Simulation summary

Crystal; Symmetry; System; Theory; Calculated largest energy gap near the Fermi level [eV]; Calculated HOMO-LUMO energy gap ΔEHL [eV]
AgPS; Pnma; Te_S, 1 in 8; HSE06 hybrid DFT; 0.559; 0.559